Simulation summary

compound; symmetry; system; theory; result
tetragonal Ba2RhCuN; #123; -; r²SCAN+rVV10; "average atomic basin volume of barium from Bader analysis 26.6 Å3; average atomic basin volume of rhodium from Bader analysis 25.6 Å3; average atomic basin volume of copper from Bader analysis 29.5 Å3; average atomic basin volume of nitrogen from Bader analysis 12.6 Å3"
orthorhombic TlCdScF6; #74; -; DFT-r2SCAN; "electron density-of-states effective mass 2.3 m₀; 300 K effective density of conduction-band states NC 8.9e+19 cm^-3; ΔE to next CB 0.57 eV; hole effective mass mp* 9.4 m₀; m*_DOS,h 9.3 m₀; hole effective density of states (Nv) at 300 K 7.2e+20 cm^-3"
orthorhombic YSiO2N; #63; -; DFT-r2SCAN; bulk modulus B0 137 GPa
orthorhombic Sc3Zn2Sn; #65; -; DFT-r2SCAN; V/N 19.8 Å^3/atom
monoclinic Tl2PmYSe4; #10; -; r²SCAN+rVV10; "main component Vzz of the EFG tensor at Y 0.78 ×10²¹ V/m²; yttrium electric field gradient (EFG) asymmetry parameter 0.33"
LiZnF3; R3c; -; DFT-r2SCAN; bulk modulus B0 81 GPa
monoclinic Cs2TcBr2Cl4; #12; -; r²SCAN+rVV10; "first-neighbor distance r(Tc–Cl) 2.37 Å; first-neighbor distance r(Tc–Br) 2.52 Å; first-neighbor distance r(Cs–Cl) 3.58 Å"
monoclinic Mg6PdZn5; #10; -; DFT-r2SCAN; "main component Vzz of the EFG tensor at Pd 1.37 ×10²¹ V/m²; palladium electric field gradient (EFG) asymmetry parameter 0.93; magnitude of CQ(Pd) 21.9 MHz; Pd NQR frequency ν_NQR (highest line) 5.87 MHz"
tetragonal BaAg2F8; #82; -; DFT-r2SCAN; electronic band gap at the r2SCAN level without SOC 2.31 eV
Sr3Au2Sn3; Cmcm; -; DFT-r2SCAN; "Drude plasma frequency 3.01 eV; Fermi-surface rms average of vF 4.91 ×10⁵ m/s; ρ0 × λ 28.1 ×10⁻¹⁶ Ω m²; ωp,min 2.43 eV; ωp,max 3.84 eV; product of bulk resistivity and mean free path (ρ0λ) along the optimal axis 17.7 ×10⁻¹⁶ Ω m²"
Rb2MgSnS4; I-4; -; r²SCAN+rVV10; "in-plane (ab) electron effective mass 0.45 m₀; c-axis electron effective mass 0.51 m₀"
monoclinic BaCaCuS3; #12; -; DFT-r2SCAN; bulk modulus B0 37 GPa
YZrSi2; Pmc21; -; DFT-r2SCAN; "Drude plasma frequency 3.06 eV; Fermi-surface rms average of vF 4.20 ×10⁵ m/s; ρ0 × λ 23.0 ×10⁻¹⁶ Ω m²; ωp,min 2.27 eV; ωp,max 4.18 eV; product of bulk resistivity and mean free path (ρ0λ) along the optimal axis 12.2 ×10⁻¹⁶ Ω m²"
CaYSe2; R-3m; -; r²SCAN+rVV10; bulk modulus B0 69 GPa
NdAgSn; P63mc; 119Sn Mössbauer spectrum; DFT-r2SCAN; "Sn Mössbauer shift δ (w.r.t. CaSnO3 or SnO2) 1.78 mm/s; quadrupole splitting ΔEQ of Sn -0.49 mm/s; main component Vzz of the EFG tensor at Sn 5.90 ×10²¹ V/m²; tin electric field gradient (EFG) asymmetry parameter 0.00"
monoclinic ZrSe2Br2; #12; -; DFT-r2SCAN; electronic band gap at the r2SCAN level without SOC 1.37 eV